DFT results

Q: What does rev-vdW-DF2 give for S adsorbed on Cu(111) (S at its most stable site, 2.0 atoms/nm²)?
A: The lowest of the three vibrational frequencies of S (host atoms fixed) is 177 cm-1, the S vibrational frequency (second highest of three modes, frozen lattice) is 181 cm-1 and the largest of the three sulfur vibration frequencies in the rigid-lattice approximation is 310 cm-1.

Task: estimate the rev-vdW-DF2 result for the transition state for diffusion of S into the Al-terminated θ-CuAl2(001) surface (1.4 S atoms/nm², between its most stable site on the surface and that 2.15 to 5 Å deep) (remark: rough, as the saddle is mainly a motion of other atoms).
Answer: S vib. freq. (fixed host, lower of 2 modes ⊥ to path) 227 cm-1 and frozen-host vibration frequency of the sulfur atom for the harder of its two modes transverse to the path 248 cm-1

Task: estimate the rev-vdW-DF2 result for interstitial S in the subsurface of Al/Sc-terminated Al₃Sc(111) (S in its lowest-energy position at 2.15–4.3 Å depth, 1.1 atoms nm⁻²) (remark: metastable, as a structure with a displaced host atom lies over 1 eV lower).
Answer: lowest of the three vibrational frequencies of S (host atoms fixed) 225 cm-1, S vibrational frequency (second highest of three modes, frozen lattice) 242 cm-1 and largest of the three sulfur vibration frequencies in the rigid-lattice approximation 327 cm-1

Q: What does rev-vdW-DF2 give for subsurface interstitial S under the Si-terminated tetragonal MoSi2(112) surface (1.2 S atoms/nm², most stable site up to 2.15 Å deep) (remark: metastable, as a structure with a displaced host atom lies over 1 eV lower)?
A: The lowest of the three vibrational frequencies of S (host atoms fixed) is 295 cm-1, the S vibrational frequency (second highest of three modes, frozen lattice) is 323 cm-1 and the largest of the three sulfur vibration frequencies in the rigid-lattice approximation is 454 cm-1.

Q: What does rev-vdW-DF2 give for the saddle point for S migration into the Al-terminated (100) surface of RuAl (sulfur coverage 1.4 nm⁻², connecting the most favorable sites at most 2.15 Å and 2.15–4.3 Å beneath the surface) (remark: the saddle leads to a state with a displaced host atom)?
A: The S vib. freq. (fixed host, lower of 2 modes ⊥ to path) is 347 cm-1 and the frozen-host vibration frequency of the sulfur atom for the harder of its two modes transverse to the path is 440 cm-1.